r2SCAN+rVV10 predicts that the reaction O-SiMe3* + Al2Me6 → O-Al2Me5* + SiMe4 (inhibitor's displacement; following O-H* + SiMe3(NMe2) → O-SiMe3* + HNMe2; the grafted Si is bonded to one O of the surface) on OH-terminated α-cristobalite SiO$_2$(101), 4.9 single SiOH/nm² (cell cross-section 1.63 nm² parallel to the surface) has a Bader charge of the reacting O atom at the transition state of -1.70 e, a Bader charge of the reacting Si atom at the transition state of 2.83 e and a Bader charge of the reacting Al atom at the transition state of 2.44 e.

r2SCAN+rVV10 gives the reaction O-H* + WCl5 → O-WCl4* + HCl at a full inhibitor layer of acetylacetone (enol) (bound by Hacac + OH* → C5H7O2* + H2O; 3.6 per nm²), less one molecule per cell, on amorphous Al2O3 with 7.2 OH per nm² (1.11 nm² cell) (remark: one patch of a glass that a learned potential made; the slab has a lower form) a Bader charge of the reacting O atom at the transition state of -1.03 e, a Bader charge of the reacting H atom at the transition state of 0.55 e, a Bader charge of the reacting W atom at the transition state of 2.38 e and a Bader charge of the reacting Cl atom at the transition state of -0.63 e.

r2SCAN+rVV10 predicts that the reaction Hf(NMe2)4 → HfC8H24N4(H)* (in which the surface's O-H bond parts, with what it took from the surface in brackets; Hf(NMe2)4 = tetrakis(dimethylamido)hafnium) at a full inhibitor layer of hexanethiol (bound by HexSH + OH* → C6H13S* + H2O; 4.2 per nm²) on amorphous HfO$_2$ surface bearing 6.7 OH groups per nm² (cell footprint 1.19 nm²) (remark: one patch of a glass that a learned potential made) has a Bader charge of the reacting O atom at the transition state of -1.35 e, a Bader charge of the reacting H atom at the transition state of 0.58 e and a Bader charge of the reacting N atom at the transition state of -1.21 e.